Simulation summary

HSE run on monoclinic Ge4Si3 [Cm, no. 8], substitutional Al on the Ge site (site 6 of 8), 1 of 24 replaced finished: computed largest energy gap near the Fermi level = 0.860 eV, computed energy separation between the highest filled and lowest empty states = 0.000 eV
HSE06+D3(BJ) run on triclinic SiSSe [P-1, no. 2], substitutional O on the S site, 1 of 12 replaced finished: computed largest energy gap near the Fermi level = 3.687 eV, computed energy separation between the highest filled and lowest empty states = 3.687 eV
HSE run on orthorhombic Al8P7As [Amm2, no. 38], neutral Al monovacancy (site 5 of 6), calculated in a cell of 32 atoms (remark: doubtful: the cell, or its vacuum, may be too small for this result) finished: computed largest energy gap near the Fermi level = 1.305 eV
r²SCAN run on tetragonal Cs2NaErF6 [I4/mmm, no. 139] (remark: not the ground state; doubtful: a reported test of magnetic order or of stability may not show what is said of it) finished: computed largest energy gap near the Fermi level = 1.650 eV, computed energy separation between the highest filled and lowest empty states = 0.490 eV